Q: What does AFQMC on cohesion (with the RPA's size correction) give for Ca3AsBr3 (space group Pm-3m)?
A: The E<sub>coh</sub> (AFQMC) is 3.843 eV per atom and the relative correlation contribution to the cohesive energy is 27 %.

Task: estimate the AFQMC on cohesion (with the RPA's size correction) result for β-sodium metaaluminate.
Answer: E<sub>coh</sub> (AFQMC) 5.41 eV per atom and relative correlation contribution to the cohesive energy 29 %

Q: What does AFQMC on cohesion (with the RPA's size correction) give for GaAlN2 (space group P3m1)?
A: The E<sub>coh</sub> (AFQMC) is 5.206 eV per atom and the relative correlation contribution to the cohesive energy is 39 %.

Task: estimate the AFQMC on cohesion (with the RPA's size correction) result for Ga2GeTe (space group I-42d).
Answer: E<sub>coh</sub> (AFQMC) 3.31 eV per atom and relative correlation contribution to the cohesive energy 47.2 %